Crystal; Space group; System; Method; Remark; Result
CuSbS3; R-3; -; r2SCAN+rVV10 with HSE06 band edges; only lower bounds; "p-type Fermi-level pinning energy relative to the valence band maximum 0.39 eV; depth of the n-type pinning level below EC -0.61 eV"
ordered GeSe0.25S0.75(001) surface; Pm; S-terminated, with Ge, Ge and Se beneath, from the bulk band edges; HSE06; -; CBM depth below vacuum 4.19 eV
wurtzite GaN; P63mc; vacancy of Ga next to interstitial F; HSE06; "v_Ga–F_i can rearrange into a lower defect; F_i can rearrange into a lower defect"; "binding energy of the complex (Fermi level at the valence band maximum, energy released on pairing) 2.58 eV; binding energy of the complex (Fermi level in the middle of the gap, energy released on pairing) 1.89 eV"
Y2Ir2O7; Fd-3m; (100) surface, ending in half a plane of Y2Ir2 over O; r2SCAN; -; direction-averaged surface stress (tensile positive) -2.5 N/m